Simulation summary

According to PBEsol, Li₄Zn₄P₃N (P4̄3m, #215) (remark: doubtful: the cell and its end members may not have kept one structure) has a mixing energy relative to LiZnP and LiZnN in the F4̄3m structure of 66.81 meV/atom.